At the DFT-r2SCAN level, TiV2C in Cmcm shows a lowest optical-branch frequency at the BZ center (negative for an imaginary mode) of 187.5 cm⁻¹.
At the DFT-r2SCAN level, Ir2PtNi in I-4m2, #119 (-0.75% biaxial strain in the (001) plane) shows a lowest optical-branch frequency at the BZ center (negative for an imaginary mode) of 138.2 cm⁻¹.
According to PET-OMat-S (machine-learned potential), CuHg2BS4 in I-4, #82 (+0.75% uniaxial strain along [100]) has a lowest optical-branch frequency at the BZ center (negative for an imaginary mode) of 35.95 cm⁻¹.
At the HISS level, Zn3MoN4 in I-42m shows a lowest optical-branch frequency at the BZ center (negative for an imaginary mode) of 159.0 cm⁻¹.
According to DFT-r2SCAN, LiNCO in R-3, #148 has a lowest optical-branch frequency at the BZ center (negative for an imaginary mode) of 89.98 cm⁻¹, an average high-frequency dielectric constant of 2.374, a n_avg (long-wavelength limit, mean over directions) of 1.541 and a birefringence (ne − no) of 0.316.
According to rigid-ion Morse (force field), Li2BaTiO4 in I-42m has a lowest optical-branch frequency at the BZ center (negative for an imaginary mode) of 137.3 cm⁻¹.
According to DFT-PBEsol, NaPS2 in C2/c (on the lattice of NaAsS2) has a lowest optical-branch frequency at the BZ center (negative for an imaginary mode) of -104.5 cm⁻¹.
According to PET-OMat-S (machine-learned potential), MoNi3 in Pm-3n, #223 has a lowest optical-branch frequency at the BZ center (negative for an imaginary mode) of 109.2 cm⁻¹.
According to DFT-PBEsol, SrCaNCl in R-3m, #166 has a lowest optical-branch frequency at the BZ center (negative for an imaginary mode) of 53.29 cm⁻¹, an average high-frequency dielectric constant of 4.814, a n_avg (long-wavelength limit, mean over directions) of 2.194 and a birefringence (ne − no) of -0.096.
According to PET-MAD-S 1.6 (machine-learned potential), WRh2Al3 in P4/mmm, #123 has a lowest optical-branch frequency at the BZ center (negative for an imaginary mode) of 107.8 cm⁻¹.
At the PET-MAD-S 1.6 (machine-learned potential) level, HfIrCu in Cmcm, #63 (-2.25% biaxial strain in the (010) plane, other dimensions held) shows a lowest optical-branch frequency at the BZ center (negative for an imaginary mode) of 96.38 cm⁻¹.
At the DFT-PBEsol level, InGa6P7 in R3m, #160 shows a lowest optical-branch frequency at the BZ center (negative for an imaginary mode) of 39.91 cm⁻¹.
At the DFT-r2SCAN level, ordered In0.8Ga0.2P0.6Sb0.4 in R3m, #160 (+1.6% biaxial strain in the (11-20) plane) shows a lowest optical-branch frequency at the BZ center (negative for an imaginary mode) of 29.68 cm⁻¹.
At the DFT-r2SCAN level, TiHfSb in I4/mmm, #139 shows a lowest optical-branch frequency at the BZ center (negative for an imaginary mode) of 87.20 cm⁻¹.
At the DFT-PBEsol level, Na2PbGeSe4 in Cm, #8 (+1.5% biaxial strain in the (010) plane) shows a lowest optical-branch frequency at the BZ center (negative for an imaginary mode) of 24.51 cm⁻¹.
At the rVV10 level, Sn2CrMoS8 in P3m1, #156 (remark: not the ground state; doubtful: differences from other cells or methods may come from unequal k-meshes, smearings or other settings) shows a lowest optical-branch frequency at the BZ center (negative for an imaginary mode) of -55.40 cm⁻¹.
At the DFT-r2SCAN level, NiAs-type magnesium telluride (+3% biaxial strain in the (11-20) plane, other dimensions held) shows a lowest optical-branch frequency at the BZ center (negative for an imaginary mode) of 81.04 cm⁻¹, an average high-frequency dielectric constant of 7.583 and a n_avg (long-wavelength limit, mean over directions) of 2.754.
At the DFT-r2SCAN level, LiSr2AgO4 in P4/mmm, #123 (+3% uniaxial strain along [001]) shows a lowest optical-branch frequency at the BZ center (negative for an imaginary mode) of 89.22 cm⁻¹.
At the HSE03 level, Mn3FeAl4 in P4/mmm, #123 (remark: doubtful: it relaxed to a cell whose proportions differ from the given one's by over 8%) shows a lowest optical-branch frequency at the BZ center (negative for an imaginary mode) of 88.21 cm⁻¹.
According to MACE-MPA-0 (machine-learned potential), MgBeAsH in P3m1 has a lowest optical-branch frequency at the BZ center (negative for an imaginary mode) of 117.5 cm⁻¹.
According to DFT-PBEsol, ordered Zn0.2Cd0.8S0.4Se0.6 in R3m, #160 (-1% biaxial strain in the (0001) plane) has a lowest optical-branch frequency at the BZ center (negative for an imaginary mode) of 24.70 cm⁻¹.
At the DFT-HSE06 level, ordered Mo0.25W0.75O3 in Pm, #6 shows a lowest optical-branch frequency at the BZ center (negative for an imaginary mode) of -66.04 cm⁻¹.
According to SevenNet-0 (machine-learned potential), LuVS4 in C2/c, #15 has a lowest optical-branch frequency at the BZ center (negative for an imaginary mode) of 63.83 cm⁻¹.
At the DFT-PBEsol level, strontium titanium oxide in P21/m, #11 (-3% uniaxial strain along [001]) shows a lowest optical-branch frequency at the BZ center (negative for an imaginary mode) of 62.99 cm⁻¹, an average high-frequency dielectric constant of 3.631 and a n_avg (long-wavelength limit, mean over directions) of 1.905. In experiments on unstrained SrTiO3 (Pm-3m), the refractive index is 2.409 (single crystal, at 589 nm, Verneuil boule). In experiments on unstrained SrTiO3 (perovskite, Pm-3m), the electronic permittivity is 5.2.
According to WC, HfAuCu4 in F-43m, #216 has a lowest optical-branch frequency at the BZ center (negative for an imaginary mode) of 109.5 cm⁻¹.
According to DFT-r2SCAN, PdNi2Ga in P4/mmm, #123 (-0.8% biaxial strain in the (110) plane) has a lowest optical-branch frequency at the BZ center (negative for an imaginary mode) of 129.4 cm⁻¹.
According to HISS, NiAs-type palladium monotelluride has a lowest optical-branch frequency at the BZ center (negative for an imaginary mode) of 78.56 cm⁻¹.
According to DFT-PBEsol, AgNiP in F-43m, #216 has a lowest optical-branch frequency at the BZ center (negative for an imaginary mode) of 153.9 cm⁻¹.
At the DFT-r2SCAN level, In3SbS3 in Cm, #8 shows a lowest optical-branch frequency at the BZ center (negative for an imaginary mode) of 24.89 cm⁻¹.
At the DFT-PBEsol level, Rh5Zn in P4/mmm, #123 (+2.4% biaxial strain in the (001) plane, other dimensions held) shows a lowest optical-branch frequency at the BZ center (negative for an imaginary mode) of 84.72 cm⁻¹.
At the DFT-r2SCAN level, RuLiZn2 in P4/mmm, #123 shows a lowest optical-branch frequency at the BZ center (negative for an imaginary mode) of 116.8 cm⁻¹, a phonon resistivity ρph perpendicular to c at T = 300 K of 5.955 μΩ·cm, a phonon contribution to the c-axis resistivity at 300 K of 10.92 μΩ·cm, a λ of 0.197 and an electron MFP at 300 K of 16.56 nm.
According to PET-OMat-S (machine-learned potential), chalcopyrite CuBSe2 in I-42d, #122 (-3% biaxial strain in the (100) plane) has a lowest optical-branch frequency at the BZ center (negative for an imaginary mode) of 55.35 cm⁻¹.